| Compound | Symmetry | System | Theory | Result |
|---|---|---|---|---|
| Sc6In2O | Fm-3m | - | DFT-r2SCAN | V/N 20.1 Å³ per atom |
| stannite CZGeS | - | W-on-Zn substitution, on 1 of 4 sublattice sites | DFT-HSE06 | calculated energy separation between the highest filled and lowest empty states 0.000 eV; highest spin moment of any atom 1.151 Bohr magnetons |